Calculated properties

According to HISS, a (100) thin film of BaGa3Al (ca. 11 Å thick, outermost aluminum exchanged for magnesium) has a work function of 3.31 eV. At the DFT-PBEsol level, SrAlSi2 [P-3m1] shows a bulk modulus of 59 GPa. At the HSE12s level, the (101) surface plane of Ca3Ag2 [P4/mbm] (11.4 Å thick layer) shows a theoretical band gap of 0.00 eV. At the PET-OMAD-S (machine-learned potential) level, a neutral Sn vacancy (next to 3 Si and 1 Sn) in Si7Ge4Sn3 [Cm] (42-atom cell, from the pure elements) shows a formation energy of 2.05 eV. At the rev-vdW-DF2 level, the (11-20) surface plane of RbGeSbBr6 [P312] (10.8 Å thick layer) (remark: doubtful: it includes the strain energy of another functional's geometry) shows a surface energy of 0.20 J/m2. According to DFT-PBEsol, Pd at the Sn position in NiAs-type SnCu (doped with 6.25% palladium) has a density of states within about 0.4 eV of the Fermi level of 0.349 states/eV per atom. At the hybrid DFT (HSE06) level, Ag3Hg2In3Te8 [P-4] shows a formation energy of -0.38 eV/atom. According to DFT (r2SCAN), the (001) surface plane of Ta5Nb6Pd [Immm] (6.9 Å thick layer) has a work function of 4.62 eV. According to optPBE-vdW, a neutral Mg-on-Ir antisite (6-fold site) in hexagonal Laves phase MgIr2 (36-site supercell, μ_Ir at the Ir-rich limit) (remark: doubtful: it includes the strain energy of another functional's geometry) has a formation energy of 1.04 eV. According to DFT (r2SCAN), the (100) surface plane of Pt4Ni5 [I4/mmm] (7.8 Å thick layer) has a density of states within about 0.2 eV of the Fermi level of 0.842 states/eV per atom, a spin polarisation near the Fermi level of -55.41 % and a largest spin moment on one atom of 1.043 μB. At the DFT (r2SCAN) level, a neutral N vacancy (site 1 of 5) in In8N5As3 [P3m1] (48-atom simulation cell) shows a density of states within about 0.4 eV of the Fermi level of 0.138 states/eV per atom. At the SOGGA level, a neutral Bi vacancy (site 1 of 5) in Bi5SbTe9 [P3m1] (45-atom host supercell, chemical potentials taken from the elemental phases) (remark: doubtful: it includes the strain energy of another functional's geometry) shows a formation energy of 2.79 eV. According to hybrid DFT (HSE06), HfTi2Si2 [P4/mbm] has a theoretical band gap of 0.00 eV. According to BLYP, the (110) surface plane of Sc5IrZn4 [P4/mmm] (9.3 Å thick layer) (remark: doubtful: it includes the strain energy of another functional's geometry) has a surface energy of 1.17 J/m2. At the hybrid DFT (HSE06) level, Al at the Ga position in LaCu2GaGe [P4/nmm] (doped with 12.5% aluminum) shows a density of states within about 0.4 eV of the Fermi level of 0.332 states/eV per atom. At the DFT (LDA) level, the (110) surface plane of TiRuRhIn [F-43m] (8.8 Å thick layer) shows a work function of 4.69 eV.